{"formula": "cubic Rb₂RuI₆(111) surface", "sg": "Fm3̄m, No. 225", "case": "19.1 Å slab", "xc": "HISS", "ionization potential [eV]": 6.3}
{"formula": "tetragonal Cs₃TaO₄(100) surface", "sg": "I4̄2m, No. 121", "case": "6.1 Å slab", "xc": "r2SCAN", "ionization potential [eV]": 4.0}
{"formula": "HgBiAs", "sg": "P3m1", "case": "(11-20) surface, 4.1 Å film", "xc": "HSE06", "remark": "doubtful: this k-mesh is coarse for a metal", "ionization potential [eV]": 4.6}
{"formula": "hexagonal BaPdO₃(112̄0) surface", "sg": "P6₃mc, No. 186", "case": "8.5 Å slab", "xc": "vdW-DF-cx", "ionization potential [eV]": 4.6}
{"formula": "tetragonal B₄CO₄(110) surface", "sg": "I4̄, No. 82", "case": "4.0 Å slab", "xc": "HSE06", "ionization potential [eV]": 8.5}
{"formula": "ordered GeSe₀.₅Te₀.₅", "case": "sheet", "xc": "HSE06", "remark": "doubtful: it relaxed to a cell whose proportions differ from the given one's by over 8%", "ionization potential [eV]": 4.6}
{"formula": "trigonal Cd₅ZnTe₆(101̄0) surface", "sg": "P31m, No. 157", "case": "20.4 Å slab", "xc": "r2SCAN+rVV10", "ionization potential [eV]": 5.5}
{"formula": "orthorhombic AgGaS₂(010) surface", "sg": "Pmn2₁, No. 31", "case": "15.8 Å slab", "xc": "r2SCAN", "ionization potential [eV]": 5.3}
{"formula": "Cs₂RbScF₆", "case": "(110) film, slab thickness of about 13 Å, indexed in the ordered cell, F atoms nearest the surface replaced with H", "xc": "HISS+SOC", "ionization potential [eV]": 5.7}
{"formula": "monoclinic NiWO₄(010) surface", "case": "11.2 Å slab", "xc": "r2SCAN", "remark": "not the ground state", "ionization potential [eV]": 7.8}
{"formula": "MgSnSi₂O₆", "case": "Mg_Si⁰ center in a sheet, 30-atom supercell", "xc": "revTPSS", "remark": "doubtful", "ionization potential [eV]": 4.1}
{"formula": "monoclinic NiV₂O₆(001) surface", "sg": "C2/c, No. 15", "case": "5.3 Å slab", "xc": "r2SCAN", "ionization potential [eV]": 8.2}
{"formula": "orthorhombic UO₃(100) surface", "sg": "P2₁2₁2₁, No. 19", "case": "13.0 Å slab", "xc": "HSE06", "ionization potential [eV]": 7.9}
{"formula": "hexagonal CdSnS₂(112̄0) surface", "sg": "P6₃mc, No. 186", "case": "10.2 Å slab", "xc": "mBEEF", "ionization potential [eV]": 5.7}
{"formula": "RhClI2", "case": "sheet", "xc": "LDA", "ionization potential [eV]": 5.6}
{"formula": "orthorhombic Ca₂ZnO₃(010) surface", "sg": "Immm, No. 71", "case": "14.0 Å slab", "xc": "r2SCAN", "ionization potential [eV]": 4.3}